PBEsol gives Sc$_3$SiTe$_2$ (space group C2/m) a bulk modulus of 73 GPa.
r2SCAN gives Sb substituting for Te (site 1 of 2) in SnTe2 (space group P63mc) (1 in 16) (remark: doubtful: it includes the strain energy of another functional's geometry) a substitution energy of 0.15 eV.